DFT results

Calculations on CaIn$_2$TiO$_6$ (R3) (at a temperature of 300 K) with DFT (r2SCAN) yield a cubic force at classical thermal amplitudes (% of harmonic) of 16, a Γ$_{4ph}$ as a percentage of Γ$_{total}$ for heat-carrying phonons of 5 and a coherence contribution to lattice thermal conductivity in percent of 5.
Calculations on Zr$_4$O$_5$N$_2$ (I4cm) (at a temperature of 600 K) with DFT (r2SCAN) yield a cubic force at classical thermal amplitudes (% of harmonic) of 16, a Γ$_{4ph}$ as a percentage of Γ$_{total}$ for heat-carrying phonons of 9 and a coherence contribution to lattice thermal conductivity in percent of 35.
Calculations on RhSbSe$_4$ (C2/m) (at a temperature of 300 K) with r2SCAN+rVV10 yield a cubic force at classical thermal amplitudes (% of harmonic) of 15, a Γ$_{4ph}$ as a percentage of Γ$_{total}$ for heat-carrying phonons of 4 and a coherence contribution to lattice thermal conductivity in percent of 0.00.
Calculations on LiFePO4 (Cmcm) (at 600 K) with r2SCAN+U yield a cubic force at classical thermal amplitudes (% of harmonic) of 21, a Γ$_{4ph}$ as a percentage of Γ$_{total}$ for heat-carrying phonons of 16 and a coherence contribution to lattice thermal conductivity in percent of 18.
Calculations on AlVMoO7 (Pnma) (at 300 K) with DFT (r2SCAN) yield a cubic force at classical thermal amplitudes (% of harmonic) of 14, a Γ$_{4ph}$ as a percentage of Γ$_{total}$ for heat-carrying phonons of 24 and a coherence contribution to lattice thermal conductivity in percent of 22.
Calculations on delafossite YbAgO$_2$ (at a temperature of 600 K) with DFT (r2SCAN) yield a cubic force at classical thermal amplitudes (% of harmonic) of 28, a Γ$_{4ph}$ as a percentage of Γ$_{total}$ for heat-carrying phonons of 36 and a coherence contribution to lattice thermal conductivity in percent of 2.
Calculations on CrPS$_4$ (C2/m) (at a temperature of 300 K) with r2SCAN+rVV10 yield a cubic force at classical thermal amplitudes (% of harmonic) of 15, a Γ$_{4ph}$ as a percentage of Γ$_{total}$ for heat-carrying phonons of 6 and a coherence contribution to lattice thermal conductivity in percent of 1.
Calculations on BaBiO(AsO4) (P-1) (at 600 K) with DFT (r2SCAN) yield a cubic force at classical thermal amplitudes (% of harmonic) of 22, a Γ$_{4ph}$ as a percentage of Γ$_{total}$ for heat-carrying phonons of 21 and a coherence contribution to lattice thermal conductivity in percent of 26.
With DFT (r2SCAN), we obtain for HoAsS (Pnma) (at a temperature of 300 K) a cubic force at classical thermal amplitudes (% of harmonic) of 16, a Γ$_{4ph}$ as a percentage of Γ$_{total}$ for heat-carrying phonons of 9 and a coherence contribution to lattice thermal conductivity in percent of 1.
With r2SCAN+rVV10, we obtain for RbLuSe$_2$ (R$\bar{3}$m) (at a temperature of 600 K) a cubic force at classical thermal amplitudes (% of harmonic) of 29, a Γ$_{4ph}$ as a percentage of Γ$_{total}$ for heat-carrying phonons of 14 and a coherence contribution to lattice thermal conductivity in percent of 6.
With DFT (r2SCAN), we obtain for PtGeS (Pca2$_1$) (at a temperature of 600 K) a cubic force at classical thermal amplitudes (% of harmonic) of 17, a Γ$_{4ph}$ as a percentage of Γ$_{total}$ for heat-carrying phonons of 6 and a coherence contribution to lattice thermal conductivity in percent of 1.
With r2SCAN+rVV10, we obtain for InTe (R$\bar{3}$m) (at a temperature of 600 K) a cubic force at classical thermal amplitudes (% of harmonic) of 28, a Γ$_{4ph}$ as a percentage of Γ$_{total}$ for heat-carrying phonons of 27 and a coherence contribution to lattice thermal conductivity in percent of 2.
With DFT (r2SCAN), we obtain for NaBeSb (P6$_3$/mmc) (at a temperature of 300 K) a cubic force at classical thermal amplitudes (% of harmonic) of 19, a Γ$_{4ph}$ as a percentage of Γ$_{total}$ for heat-carrying phonons of 26 and a coherence contribution to lattice thermal conductivity in percent of 1.
Calculations on Sr3Ga2O6 (I4/mmm) (at 600 K) with DFT (r2SCAN) yield a cubic force at classical thermal amplitudes (% of harmonic) of 23, a Γ$_{4ph}$ as a percentage of Γ$_{total}$ for heat-carrying phonons of 13 and a coherence contribution to lattice thermal conductivity in percent of 23.
With DFT (r2SCAN), we obtain for CaMgB$_{14}$ (Imma) (at a temperature of 600 K) a cubic force at classical thermal amplitudes (% of harmonic) of 17, a Γ$_{4ph}$ as a percentage of Γ$_{total}$ for heat-carrying phonons of 8 and a coherence contribution to lattice thermal conductivity in percent of 8.
With DFT (r2SCAN), we obtain for Ba$_2$YbSbO$_6$ (Fm$\bar{3}$m) (at a temperature of 600 K) a cubic force at classical thermal amplitudes (% of harmonic) of 20, a Γ$_{4ph}$ as a percentage of Γ$_{total}$ for heat-carrying phonons of 24 and a coherence contribution to lattice thermal conductivity in percent of 15.
Calculations on tetragonal SmVO$_4$ (I4$_1$/amd) (at a temperature of 300 K) with DFT (r2SCAN) yield a cubic force at classical thermal amplitudes (% of harmonic) of 14, a Γ$_{4ph}$ as a percentage of Γ$_{total}$ for heat-carrying phonons of 6 and a coherence contribution to lattice thermal conductivity in percent of 3.
Calculations on MgCrF$_4$ (C2/c) (at a temperature of 600 K) with r2SCAN+U yield a cubic force at classical thermal amplitudes (% of harmonic) of 28, a Γ$_{4ph}$ as a percentage of Γ$_{total}$ for heat-carrying phonons of 22 and a coherence contribution to lattice thermal conductivity in percent of 30.
Calculations on Ba4Co6F19 (C2) (at 300 K) with r2SCAN+U yield a cubic force at classical thermal amplitudes (% of harmonic) of 25, a Γ$_{4ph}$ as a percentage of Γ$_{total}$ for heat-carrying phonons of 5 and a coherence contribution to lattice thermal conductivity in percent of 27.
With DFT (r2SCAN), we obtain for PbSb2O6-type CaSb$_2$O$_6$ (at a temperature of 600 K) a cubic force at classical thermal amplitudes (% of harmonic) of 18, a Γ$_{4ph}$ as a percentage of Γ$_{total}$ for heat-carrying phonons of 9 and a coherence contribution to lattice thermal conductivity in percent of 6.
Calculations on GaGeS (R$\bar{3}$m) (at a temperature of 300 K) with r2SCAN+rVV10 yield a cubic force at classical thermal amplitudes (% of harmonic) of 16, a Γ$_{4ph}$ as a percentage of Γ$_{total}$ for heat-carrying phonons of 10 and a coherence contribution to lattice thermal conductivity in percent of 0.00.
Calculations on BaSr$_2$MgSi$_2$O$_8$ (P$\bar{3}$m1) (at a temperature of 600 K) with DFT (r2SCAN) yield a cubic force at classical thermal amplitudes (% of harmonic) of 20, a Γ$_{4ph}$ as a percentage of Γ$_{total}$ for heat-carrying phonons of 34 and a coherence contribution to lattice thermal conductivity in percent of 38.
With r2SCAN+U, we obtain for KMnF4 (P21/c) (at 300 K) a cubic force at classical thermal amplitudes (% of harmonic) of 20, a Γ$_{4ph}$ as a percentage of Γ$_{total}$ for heat-carrying phonons of 18 and a coherence contribution to lattice thermal conductivity in percent of 38.
With DFT (r2SCAN), we obtain for Hf$_2$ZrNi$_4$As$_4$ (Pm) (at a temperature of 300 K) a cubic force at classical thermal amplitudes (% of harmonic) of 17, a Γ$_{4ph}$ as a percentage of Γ$_{total}$ for heat-carrying phonons of 4 and a coherence contribution to lattice thermal conductivity in percent of 3.